compound  case  functional  remark  result
amorphous InGaZnO4  Zn atom (bonded to 3 O and 1 H; to 4 O without the defect; 1.77 Å from the defect) at interstitial H (charge -1; as H on metal; nearest metals Ga at 1.6 Å, Zn at 1.8 Å, Zn at 2.9 Å, Zn at 3.2 Å and Zn at 3.3 Å)  HSE06 on r2SCAN geometries  such values missed their lab check; a learned potential made the glass; the structure isn't a minimum in HSE06; usually not the lowest form at this charge  nuclear quadrupole coupling constant C_Q of ⁶⁷Zn 36.2 MHz
OH-terminated amorphous SiO2 (4.1 OH nm⁻²)  C atom (in a molecule with no bond to the surface; bonded to 2 H, C and Si) of intact adsorbed Si(nPr)(OMe)3, at a coverage of 0.69/nm²  r2SCAN on r2SCAN+rVV10 geometries  one small patch, and a learned potential made the glass; the surface is metastable, as it has a lower form  ground-state q_Bader(C) -0.76 e; C Bader charge (core-hole state, incl. hole charge) -1.43 e; increase in the adsorbate's Bader electron population with the core hole (an overestimate of the charge transfer) 0.06